Computed values

Q: What does r2SCAN+rVV10 give for an orthorhombic (Pca2_1) Hf0.5Zr0.5O2(001) ferroelectric capacitor with Zr-terminated ZrB2(0001) electrodes at zero bias (8 cation planes thick, ordered alloy, AlB2-type ZrB2 strained to fit the film, abrupt single-domain model, polarization counted from cubic fluorite, polarized from bottom to top, with one O moved from the film's outermost layer into the electrode at the top interface, one per 79 Å², neutral cell, planes counted from the interface that the polarization points away from) (remark: not checked against measurements; the moved atom left the layer that it was put in; the film became distorted at an interface)?
A: The defect-induced band shift relative to the Fermi level in cation plane 7 is 0.27 eV and the defect-induced band shift relative to the Fermi level in cation plane 8 is 0.15 eV.